Formula	Space group	System	measured	Functional	Remark	Result
Ti8CoPd3	P4/mmm	-	-	MACE-MPA-0 (machine-learned potential)	-	mean atomic volume 15.6 Å³ per atom
Al₂Si₂S₅O	#8	-	-	hybrid DFT (HSE06)	-	computed energy band gap 2.89 eV
Sr-Pt-Al compound SrPtAl	#198	-	-	vdW-DF-cx	-	average DOS within approximately ±0.4 eV of the Fermi level 0.504 states/eV per atom
Sc-Ru-Au compound Sc₂RuAu	#225	-	-	LAK	-	mean atomic volume 18.5 Å³ per atom
silver cadmium gallium telluride AgCdGaTe₃	#8	Cm chemical order, 57% hetero-pairs	-	DFT (r2SCAN)	doubtful: the gap is so narrow that the bands may be inverted	average electron effective mass 0.06 m0
chromium platinum fluoride CrPtF₆	#2	AFM, alternating (010) planes	-	DFT (PBEsol)	-	net magnetization 0.00 Bohr magnetons per atom
Ga₂In₂As₃Sb	#156	-	-	DFT-LDA	-	formation energy -0.20 eV/atom
In7P5As2	I-4m2	+4.5% biaxial strain in the (100) plane	-	PET-OMAD-S (machine-learned potential)	-	mean atomic volume 27.8 Å³ per atom
Sr₆TeS₄Se	#12	-	-	DFT (PBEsol)	doubtful	average electron effective mass 0.40 m0
Ba₂AlGeP	#11	-	-	DFT (r2SCAN)	-	polycrystalline transverse sound velocity 1.933 km s⁻¹; θD from elastic constants 200.3 K
platinum niobium selenide PtNb₂Se₆	#12	2 GPa	-	DFT-LDA	-	average DOS within approximately ±0.2 eV of the Fermi level 0.205 states/eV per atom
Au-In-Bi compound Au₃InBi	#156	+3% equibiaxial strain in (0001), other strain components zero	-	DFT (r2SCAN)	-	average nearest-neighbor distance ⟨dNN⟩ 2.851 Å; minimum first-shell distance around Au 2.803 Å; longest center-to-vertex distance in the Au coordination polyhedron 3.760 Å
GaAlAsSb	#156	-	-	DFT-LDA	-	mean atomic volume 25.3 Å³ per atom
Y5N	R-3m	-	-	DFT-LDA	-	average DOS within approximately ±0.2 eV of the Fermi level 1.079 states/eV per atom
MgLa2GeO6	R-3	-3% biaxial strain in the (0001) plane, other dimensions held	-	hybrid DFT (HSE06)	-	average nearest-neighbor distance ⟨dNN⟩ 1.979 Å; minimum first-shell distance around La 2.401 Å; longest center-to-vertex distance in the La coordination polyhedron 2.401 Å
ZrRuIr2	P4/mmm	-	-	DFT-LDA	-	average DOS within approximately ±0.2 eV of the Fermi level 1.067 states/eV per atom; average vF 4.251 10⁵ m/s
Cd₂Pb₄Se₃S₃	#1	-	-	rMS-RPBEl	doubtful	average electron effective mass 0.23 m0
MnAu5Al	P4/mmm	-	-	AM05	doubtful: it includes the strain energy of another functional's geometry	formation energy -0.12 eV/atom
Mg-Sc-Al compound MgScAl₆	#123	(001)-plane biaxial strain: -1%	-	revTPSS	-	average DOS within approximately ±0.2 eV of the Fermi level 0.379 states/eV per atom; strain energy Es 2.142 meV/atom; mean in-plane stress σ∥ (positive = tensile) -1.868 GPa
InGaZnO₄ (IGZO)	#160	(101̄0)-plane biaxial strain: +1%	unstrained InGaZnO4 (amorphous): electron mass = 0.34 m_e	DFT (PBEsol)	-	average electron effective mass 0.18 m0
CaSnC₂O₆	#148	(0001)-plane biaxial strain: -1.5%	-	SCAN	doubtful	reciprocal of the direction-averaged inverse hole effective mass 2.579 m0
Si₂H₂Cl₄	#14	4 GPa	-	r²SCAN+D3(BJ)	-	mean atomic volume 18.2 Å³ per atom
Ti-Nb-Ru-Co compound TiNbRu₂Co₂	#44	(010)-plane biaxial strain: +1.5%	-	r²SCAN+rVV10	-	average DOS within approximately ±0.2 eV of the Fermi level 1.192 states/eV per atom
ordered GaTe₀.₅S₀.₅	#164	-	-	r²SCAN+D3(BJ)	-	mean atomic volume 25.8 Å³ per atom